When AuO$_{2}$Sc (space group P6$_{3}$/mmc) is calculated with r2SCAN+U+rVV10, the calculated least direct gap is 2.30 eV.
When CrO$_{48}$Pb$_{16}$Ti$_{15}$ (space group I4/mmm) is calculated with r2SCANh, the formation energy is -2.47 eV per atom.
We ran PBEsol on HoSeBr (space group Pmmn) and found that its energy to lift an f electron into the empty bands, in the Hubbard-I limit is 6.6 eV.
When Pd$_{13}$Se$_{2}$ (space group P$\bar{1}$) is calculated with r2SCAN, the formation energy is -0.08 eV per atom.
When ordered LiTe$_{0.5}$S$_{1.5}$ (space group P2$_{1}$/c) is calculated with r2SCAN, the electronic permittivity by r2SCAN is 7.47.
We ran r2SCAN on the (10-13) surface of hP12-WB2 (space group P63/mmc) and found that its surface energy is 2.50 J/m².
When a (010)-oriented Cd$_{7}$PtSb$_{16}$ surface (space group I222) is calculated with r2SCAN+rVV10, the ionization energy is 4.21 eV.
When a (101)-oriented GeInLiO$_{4}$ surface (space group Pnma) is calculated with r2SCAN, the surface energy is 1.03 J/m².
We ran r2SCAN on Al3Hf16N12Br (space group P63/mmc) (no spin) and found that its formation energy is -1.46 eV per atom.
When NdAlO3 (space group R-3c) is calculated with HSE06 (remark: 4f levels left out), the calculated least direct gap is 5.79 eV and the calculated band gap with spin-orbit coupling is 5.71 eV.
We ran r2SCAN on CaMg$_{3}$O$_{12}$Si$_{4}$ (space group C2) and found that its bulk modulus is 104 GPa.
When AlO$_{4}$Ta (space group C2/m) is calculated with HSE06, the magnetic moment is 0.00 μB per atom.
When SrAu6 (space group I4/mmm) is calculated with r2SCAN, the bulk modulus is 108 GPa.
When Cu2CdGeTe3Se (space group Cm) is calculated with r2SCAN+rVV10, the density is 6.00 g/cm³, the energy above competing phases is 25 meV/atom and the cohesive energy is 3.22 eV/atom.
When the (11-20) surface of hexagonal BiPO4 (space group P3121) is calculated with r2SCAN+rVV10, the surface energy is 0.79 J/m².
We ran r2SCAN on the (331) surface of Ru2MoAl (space group Fm-3m) and found that its surface energy is 2.43 J/m².
When CoLaOP (space group P4/nmm) is calculated with r2SCAN, the volume is 16.4 Å³ per atom.
When perovskite O$_{3}$PbRu (space group Pnma) is calculated with r2SCAN, the largest atomic moment is 1.11 μB, the magnetisation is 0.38 T, the size of the spin polarisation at Fermi level is 96 % and the lead of parallel spins over the best other order is 30 meV per magnetic atom.
We ran r2SCAN+rVV10 on FePb$_{31}$Se$_{32}$ (space group Pm$\bar{3}$m) and found that its largest atomic moment is 3.52 μB, its magnetisation is 0.00 T and its lead of parallel spins over the best other order is -2 meV per magnetic atom.
When B$_{12}$Th (space group Fm$\bar{3}$m) is calculated with r2SCAN+rVV10, the bulk modulus is 236 GPa.
We ran DD-RSH-CAM with spin-orbit coupling on Al$_{4}$As$_{4}$CdS (space group R3m) and found that its calculated excess of the least direct gap over the band gap by DD-RSH-CAM is 0.22 eV.
When a (110)-oriented Ag$_{4}$Ba$_{3}$Cd$_{4}$ surface (space group Immm) is calculated with r2SCAN, the surface energy is 0.56 J/m².
We ran vdW-DF3-opt2 on BaCu (space group P6$_{3}$/mmc) and found that its magnetic moment is 0.00 μB per atom.
When the (100) surface of KPbVO4 (space group Pnma) is calculated with r2SCAN, the ionization energy is 5.76 eV.
When a (001)-oriented Bi$_{4}$Pt$_{3}$Te$_{2}$ surface (space group C2/m) is calculated with r2SCAN+D4, the surface energy is 0.38 J/m².
We ran r2SCAN on CaPtZn (space group Cmcm) and found that its density is 8.41 g/cm³, its energy above competing phases is 52 meV/atom, its cohesive energy is 3.89 eV/atom and its states at Fermi level is 0.37 per eV per atom.
We ran r2SCAN+rVV10 on SZr (space group P6$_{3}$/mmc) and found that its magnetic moment is 0.00 μB per atom.
When a (001)-oriented Al$_{4}$Dy$_{2}$PtSi$_{2}$ surface (space group I4/mmm) is calculated with r2SCAN, the work function is 2.63 eV.
We ran r2SCAN on N$_{16}$Pa$_{15}$Ti (space group Im$\bar{3}$m) and found that its magnetic moment is 0.00 μB per atom.
When PrPd3S4 (space group Pm-3n) is calculated with r2SCAN, the density is 6.34 g/cm³, the energy above competing phases is -25 meV/atom and the states at Fermi level is 0.44 per eV per atom.
We ran HSE06, as a correction to r2SCAN on a (110)-oriented Ba$_{2}$O$_{5}$Se surface (space group I4mm) (remark: a learned potential puts a cut that couldn't be used 0.13 J/m² lower) and found that its ionisation energy by HSE06 is 4.61 eV and its electron affinity by HSE06 is 0.62 eV.
We ran r2SCAN, against HSE06's band edges on interstitial Ni in Bi3InO6 (space group R-3) and found that its defect's donor level, below the conduction-band bottom is 1.05 eV and its defect's deepest level, from the nearer band edge is 1.05 eV.